Calculated properties

crystal, case, method, remark, "core-level Al 2p3/2 binding energy (from the vacuum level of the adsorbate-free surface, calibrated to one measured line) [eV]"
AlN(0001) slab with three F adatoms per four first-layer Al atoms, "surface Al atom (bonded to 3 N, and to C of the adsorbate; 1.6 Å below the adsorbate-free surface's top heavy atom) beside reacted GaMe3 (split into C2H6Ga (on Al and F) and CH3 (on Al)), θ = 1.00 nm⁻²", r²SCAN ΔSCF on r²SCAN+rVV10 geometries, "its lab check passed, but had no case like this; the slab has an unscreened polarization field; the slab's own field lowers the top's lines by roughly 0.55 eV against the substrate's; its calibration, in a metal, may not carry over; other products may be lower", 79.12